Pt2Se3Te (space group P2/m), neutral Te vacancy, 24-atom cell, from the pure elements / SCAN+rVV10 (remark: doubtful: it includes the strain energy of another functional's geometry) / formation energy: 2.19 eV
monoclinic CdHg5STe5 (space group Cm, monoclinic), neutral mercury vacancy (site 4 of 5), 36 atoms per supercell, pure elements as reference / GGA-PBEsol / formation energy: 1.46 eV
monoclinic AuAsTe4 (space group C2/m, monoclinic), neutral tellurium self-interstitial, 36 atoms per supercell, pure elements as reference / HSE06 hybrid DFT (remark: doubtful: it includes the strain energy of another functional's geometry) / formation energy: 1.61 eV
cubic Pd3TlH (space group Pm-3m, cubic), neutral hydrogen vacancy, 40 atoms per supercell, pure elements as reference / GGA-PBEsol / formation energy: 0.67 eV
In5Sn3 (space group P4/mmm), neutral In vacancy (site 2 of 3), 32-atom cell, Sn-rich / PET-OMAD-S (machine-learned potential) (remark: doubtful: it relaxed to a cell whose proportions differ from the given one's by over 8%) / formation energy: 0.40 eV
tetragonal HfW3N2 (space group P4mm, tetragonal), neutral nitrogen vacancy (next to 4 Hf and 2 W), 24 atoms per supercell, pure elements as reference / optPBE-vdW (remark: doubtful: it includes the strain energy of another functional's geometry) / formation energy: 3.34 eV
TlIO3 (space group R3m), neutral I-on-Tl antisite, 45-atom cell, from the pure elements / HSE06 hybrid DFT (remark: doubtful: it includes the strain energy of another functional's geometry) / formation energy: 3.83 eV
orthorhombic LuScHfO5 (space group Cmc21, orthorhombic), neutral hafnium antisite on the scandium site, 32 atoms per supercell, pure elements as reference / DFT-LDA (remark: doubtful: it includes the strain energy of another functional's geometry) / formation energy: 1.89 eV
Hf2CrIn (space group P4/mmm), neutral Cr vacancy, 32-atom cell, from the pure elements / HSE06 hybrid DFT (remark: doubtful: it includes the strain energy of another functional's geometry) / formation energy: 0.35 eV
rhombohedral Ti2Pt2GeSi (space group R3m, rhombohedral), neutral germanium vacancy (site 2 of 2), 48 atoms per supercell, pure elements as reference / HSE06 hybrid DFT (remark: doubtful: it includes the strain energy of another functional's geometry) / formation energy: 4.53 eV
rhombohedral Hf2CN (space group R3m, rhombohedral), neutral carbon vacancy, 28 atoms per supercell, pure elements as reference / HSE06 hybrid DFT (remark: doubtful: it includes the strain energy of another functional's geometry) / formation energy: 2.19 eV
triclinic InGa6AlSb8 (space group P1, triclinic), neutral gallium vacancy (site 1 of 6), 32 atoms per supercell, pure elements as reference / DFT-LDA (remark: doubtful: it includes the strain energy of another functional's geometry) / formation energy: 2.20 eV
trigonal CaY2Te3 (space group P-3m1, trigonal), neutral tellurium antisite on the calcium site, 24 atoms per supercell, pure elements as reference / MACE-MPA-0 (machine-learned potential) / formation energy: 2.54 eV
tetragonal Cu2HgI4 (space group P-42m, tetragonal), neutral iodine vacancy, 28 atoms per supercell, pure elements as reference / HSE06 hybrid DFT (remark: doubtful: it includes the strain energy of another functional's geometry) / formation energy: 2.29 eV
LiScTl2F6 (space group Fm-3m), neutral Tl vacancy, 40-atom cell, from the pure elements / r2SCAN meta-GGA / formation energy: 3.43 eV
Y3ScIn4 (space group P4/mmm), neutral In-on-Y antisite (8-fold site), 32-atom cell, from the pure elements / HSE06 hybrid DFT (remark: doubtful: it includes the strain energy of another functional's geometry) / formation energy: 1.16 eV